* monoclinic HfO2 (P2_1/c, #14), Sc–W defect pair (Sc_{Hf}–W_{Hf}), charge 0, spin 1/2, about C1 symmetry, nucleus: Hf with 7 O at 2.04 to 2.29 Å, 3.39 Å from the atom with the most spin: PBEsol on HSE06 geometries spin-up minus spin-down electron count in the atom's Voronoi cell 0.013 electrons